DFT results

Fe₂ZrSi₂ (I4/mmm) ((001)-plane biaxial strain: -2.4%) was studied in MACE-MPA-0 (machine-learned potential), where its volume per atom equals 13.8 Å³ per atom. beta-BiI (C2/m) (-0.5% biaxial strain in the (100) plane) was studied in optB88-vdW, where its elastic strain energy equals 0.225 meV atom⁻¹ and its mean in-plane normal stress in the tension-positive convention equals -0.183 GPa.